Calculated properties

CaY5Ag6 in Cmmm; r2SCAN; width of hyperbolic range: 0.00 eV; mean interband ε2 from 800 to 2500 nm: 27
orthorhombic V<sub>2</sub>Ni<sub>3</sub>B<sub>2</sub> in Cmmm; r2SCAN; width of hyperbolic range: 0.00 eV; mean interband ε2 from 800 to 2500 nm: 57
Sc5P4S in I4/m; r2SCAN; width of hyperbolic range: 0.00 eV; mean interband ε2 from 800 to 2500 nm: 2.9
hexagonal BaAg<sub>6</sub>In<sub>4</sub> in P-6; r2SCAN; width of hyperbolic range: 0.00 eV; mean interband ε2 from 800 to 2500 nm: 46
orthorhombic Ni<sub>5</sub>AgZn<sub>6</sub> in Cmmm; r2SCAN; width of hyperbolic range: 0.00 eV; mean interband ε2 from 800 to 2500 nm: 20
orthorhombic SmPdAl in Pnma; r2SCAN; width of hyperbolic range: 0.00 eV; mean interband ε2 from 800 to 2500 nm: 39
tetragonal Mo<sub>3</sub>NiRh<sub>4</sub> in I4/mmm; r2SCAN; width of hyperbolic range: 0.00 eV; mean interband ε2 from 800 to 2500 nm: 72
orthorhombic HfTiMo<sub>14</sub> in Cmmm; r2SCAN; width of hyperbolic range: 0.00 eV; mean interband ε2 from 800 to 2500 nm: 43